Simulation summary

ZrCl4 adsorbed on GaN(0001), with NH2 on three in four of the top Ga atoms and NH3 on the rest, coverage 0.95 per nm², intact | RPBE-D3//r2SCAN+rVV10 (remark: not checked against measurements; the slab has an unscreened polarization field) | E_slab+ads − E_slab − E_ads,free -1.39 eV
unsupported 5-cation-layer ZrO2 (101) slab cleaved from the tetragonal P42/nmc phase, indexed on a 3.6 × 3.6 × 5.2 Å cell, with 2 × (O replaced by NH) on each face per 45 Å² cell | r2SCAN on r2SCAN+rVV10 geometries (remark: not checked against measurements) | E_surf (mean of both faces, relative to the crystal and free NH3 and H2O at 0 K) 1.98 J/m² | energy with respect to the bulk monoclinic (P21/c) phase and isolated NH3 and H2O molecules at 0 K 641.9 meV per cation | parent-crystal ΔE vs. bulk monoclinic (P21/c) 79.8 meV per cation | surface functionalization energy per O replaced by NH (from the bare film, reactant NH3, byproduct H2O, negative if downhill) 1.053 eV
N,N'-dimethylacetamidinate detachment step Al(N(CH3)2)2(Me-amd)(ad) → Al(N(CH3)2)2(ad) + Me-amd(ad) on the Al/Rh-terminated (110) facet of RhAl, Me-amd: N,N'-dimethylacetamidinate | RPBE//rev-vdW-DF2 (remark: this method puts whole depositions too far uphill) | energy of reaction with all species adsorbed separately -0.32 eV
ordered Hf0.5Zr0.5O2 (P-1, #2), In_Hf, an ordered alloy | DD-RSH-CAM (remark: this method missed its lab check) | highest stable charge q 3 e | lowest stable net charge -1 e
amorphous ternary oxide containing indium and zinc in a mole ratio of 1 to 2, O atom (bonded to 3 In and 1 Zn at 2.04 to 2.25 Å), defect-free, quenched sample 1 | r2SCAN meta-GGA (remark: such values missed their lab check; a learned potential made the glass) | ¹⁷O C_Q -2.61 MHz | quadrupolar asymmetry parameter η_Q 0.34
In-Ga-Zn oxide (amorphous, 3:1:1 metal atomic ratio), In atom (bonded to 6 O; 3.42 Å from the defect) at an O vacancy holding one H (charge -1; as H on metal; the missing O was bonded to 2 In and 1 Ga; nearest metals Ga at 1.9 Å, In at 2.2 Å, In at 2.5 Å, In at 3.5 Å and In at 3.7 Å) | HSE06 on r2SCAN geometries (remark: such values missed their lab check, which had only other elements; a learned potential made the glass; it may ionize in a larger cell; metals trap two of the electrons, and in HSE06 such forms are almost never as stable as charge +1) | QCC C_Q for In-115 -248 MHz
α-quartz silicon dioxide, As_Si–O_i center, charge -1, atom: O with 1 Si at 1.70 Å and 1 As at 1.79 Å, part of the defect | r2SCAN meta-GGA | net Bader charge on O in the ground state -1.37 e | change in O Bader charge relative to the perfect crystal 0.25 e
gaseous PMe2(NEt2), name: (diethylamino)dimethylphosphine | ωB97M-V without VV10//ωB97X-D3(BJ) | net dipole moment 1.33 D
ruthenium monoaluminide (Pm-3m, #221), step running parallel to [011] on Al-terminated (100) terraces, unreconstructed, one layer high, from the vicinal (6 -1 1) surface with terraces 12.6 Å wide, lowest-energy edge termination in PBEsol at midway chemical potentials, whose least coordinated atom is Al with 6 neighbours, stoichiometric | RPBE on rescaled PBEsol geometries (remark: the same calculation in r2SCAN+rVV10 missed its lab check) | step energy per repeat unit along the edge 1141 meV | step energy per unit length 267.1 meV/Å
gas-phase electron-impact dissociative ionization InH2(OH2) + e⁻ → H2O⁺ + InH2 + 2e⁻ | ωB97M-V//ωB97X-D3(BJ) (remark: not checked against measurements) | thermochemical threshold E_th(0 K) 12.83 eV
initially bare rutile TiO2(110), after adsorbing 7.8 HF per nm², 1.15 nm² cell | r2SCAN+rVV10 (remark: a rebuilt layer, which a real surface needn't reach; from a provisional projection; sensitive to the slab's thickness) | ICOHP_avg,before of retained Ti–O back bonds for surface Ti that ends up bonded to 1 added F -4.34 eV | back-bond strength as mean ICOHP after modification, intact Ti–O bonds of surface Ti bonded to 1 added F -4.27 eV
an O vacancy near the interface of amorphous SiO2 on amorphous InGaZnO4, 4.3 Å into the amorphous SiO2 from interface 2, at a site bonded to 2 Si | HSE06 hybrid DFT (remark: one site in one model; a metastable level; not converged with the cell's size; this method missed its lab check) | (+1/0) charge transition level above the VBM of amorphous InGaZnO4 1.20 eV | trap depth below the conduction band of amorphous InGaZnO4, +1/0 transition 1.42 eV | (+1/0) charge transition level above the VBM of amorphous SiO2 2.07 eV | trap depth below the conduction band of amorphous SiO2, +1/0 transition 5.40 eV
amorphous ternary oxide containing indium and zinc in a mole ratio of 1 to 1, Zn atom (neighbours O at 1.93, 1.93 and 1.93 Å; nearest metal In at 2.95 Å; 1.82 Å from the defect) at an O vacancy (charge +1; the missing O was bonded to 3 In and 1 Zn; nearest metals Zn at 1.8 Å, In at 2.1 Å, In at 2.1 Å, In at 2.9 Å and In at 3.1 Å) | LAK on r2SCAN geometries (remark: not checked against measurements; a learned potential made the glass; it may ionize in a larger cell; the isotropic part lacks core polarization; this form is never the stable one in HSE06) | ⁶⁷Zn isotropic hf coupling 136 MHz | zinc-67 principal hyperfine parameter A of smallest magnitude 125 MHz | ⁶⁷Zn hyperfine principal value (intermediate in magnitude) 128 MHz | largest-magnitude principal component of the zinc-67 hyperfine interaction 155 MHz
RuF(CO)4 → Ru(CO)4 + F (gas phase) | B2GP-PLYP-D3(BJ)//ωB97X-D3(BJ) (remark: not checked against measurements) | bond dissociation energy at 0 K 3.20 eV
clean Si(100)-p(2×2) with buckled dimers, N atom (bonded to 2 H and N, and to Si of the surface) of intact adsorbed N2H4, coverage 0.85 per nm² | r2SCAN ΔSCF on r2SCAN+rVV10 geometries (remark: at best metastable, as a reacted form is lower) | N 1s XPS binding energy referred to the vacuum level of the surface before adsorption and calibrated to a single measured peak 407.12 eV
InGaZnO4 (amorphous), O atom (bonded to 1 In, 1 Ga and 1 Zn; to 2 In, 1 Ga and 1 Zn without the defect; 3.32 Å from the defect) at interstitial H (charge -1; as a hydroxyl; nearest metals Zn at 2.4 Å, Ga at 2.5 Å, Ga at 2.5 Å, In at 2.7 Å and Zn at 3.2 Å) | HSE06 on r2SCAN geometries (remark: such values missed their lab check; a learned potential made the glass; metals trap two of the electrons, and in HSE06 such forms are almost never as stable as charge +1; includes a lasting rearrangement of the glass) | ¹⁷O C_Q 5.90 MHz
Ca/O co-substituted wurtzite Al0.67Sc0.33N (2.08% of cation sites Ca, 2.08% of anion sites O), stress-free, one quasi-random Al31Sc16CaN47O cell | r2SCAN+rVV10 | Bader charge of Al (average) 2.49 e | Bader charge of Sc (average) 1.88 e | Bader charge of Ca (average) 1.44 e | Bader charge of N (average) -2.28 e | Bader charge of O (average) -1.55 e
amorphous SiOₓ with x = 1.5 (modelled as Si44O66), reaction Si-Si + HF → Si-F + H-Si of one molecule with one Si-Si bond, at one 2.32 Å bond picked as typical, with the attacked Si bonded to 3 O and 1 Si, and the leaving Si to 2 O and 2 Si at angles of 97°, 109° and 130° to the bond | r2SCAN on r2SCAN+rVV10 geometries (remark: the same calculation in r2SCAN+rVV10 missed its lab check on reaction energies; the glass is a bond-switching model) | ΔE_r with respect to the isolated gas molecule and the empty glass host (exothermic if < 0) -0.48 eV
the reaction CH2CH(CH2)O* → CH2CHCH2* + O* on Mo(110) | harmonic transition-state theory on optB88-vdW//rev-vdW-DF2 (remark: the same calculation in rev-vdW-DF2 missed its lab check on barriers) | base-10 logarithm of the forward reaction rate constant in s⁻¹ at 200 °C 12.5 | base-10 logarithm of the forward reaction rate constant in s⁻¹ at 300 °C 12.6 | base-10 logarithm of the forward reaction rate constant in s⁻¹ at 400 °C 12.7 | log10 of the reverse rate constant in s⁻¹ at 300 °C, per site at unit coverages -4.6
zinc-blende SiGe (F-43m), interstitial H, an ordered alloy, charge +1, C3v symmetry, local vibrational mode: the highest of 3, an asymmetric Si-H-Ge stretch | RPBE at r2SCAN's lattice (remark: rough, as the stretch pulls hard on its neighbours) | harmonic vibrational frequency (64-site supercell, single k-point) 1991 cm-1
bare Ir(111), surface Ir atom (bonded to 9 Ir, and to Zn of the adsorbate; level with the adsorbate-free surface's top heavy atom; one of 3 alike) beside reacted ZnEt2 (split into C2H5Zn (on Ir) and C2H5 (on Ir)), coverage 0.98 per nm² | RPBE ΔSCF on r2SCAN+rVV10 geometries (remark: its lab check passed, but had no case like this; other products may be lower) | Ir 4f7/2 core-level binding energy (CLBE, Fermi-level reference, aligned to one measured peak) 60.33 eV | Ir 4f7/2 binding energy shift relative to the substrate peak -0.48 eV
gas-phase reaction SiI2(CH3)2 → SiI2CH2 + CH4 | r2SCAN+rVV10//PBE0-D3(BJ) (remark: not checked against measurements) | enthalpy of reaction at 298 K 235.3 kJ/mol
Cu native-oxide surrogate, Cu2O(100) with 5.6 bridging OH per square nanometer, reaction Ru(chd)(CO)3 → Ru(chd)(CO)2* + CO (Ru(chd)(CO)3 = tricarbonyl(1,3-cyclohexadiene)ruthenium), 1.43 nm² cell, gas at 10 Pa | transition-state theory on rev-vdW-DF2//r2SCAN+rVV10 (remark: this method missed its lab check on sticking probabilities) | log10(net TOF / s⁻¹) at 150 °C, without competing reactions -10.2 | log10(net TOF / s⁻¹) at 250 °C, without competing reactions -8.6 | log10(net TOF / s⁻¹) at 350 °C, without competing reactions -7.5 | log10(net TOF / s⁻¹) at 450 °C, without competing reactions -6.6
Al+Ta co-substituted Hf0.5Zr0.5O2 with the tetragonal P42/nmc structure (cation-site fractions: 3.12% Al, 3.12% Ta), stress-free, one quasi-random Hf15Zr15AlTaO64 cell | r2SCAN meta-GGA (remark: not checked against measurements) | min(a_pc, b_pc, c_pc) 5.069 Å | second-longest pseudocubic lattice parameter 5.075 Å | longest pseudocubic lattice parameter 5.223 Å